{"compound": "ordered Na0.5Rb0.5LaTe2", "space_group": "P2/m", "method": "PBEsol", "computed minimum vertical band gap [eV]": 1.520}
{"compound": "Lu2PdAg", "space_group": "P4/mmm", "system": "+0.5% uniaxial strain along [110]", "method": "PBEsol", "remark": "without LO-TO splitting", "highest Γ-point phonon frequency [1/cm]": 128}
{"compound": "HfZr3STe7", "space_group": "P3m1", "method": "HSE06", "mean density of states in a window of roughly ±0.4 eV centred on EF [states/eV per atom]": 0.170}
{"compound": "CoPtF6", "space_group": "R-3", "system": "at 3 GPa", "method": "vdW-DF-cx", "net magnetization [μB per atom]": 0.38}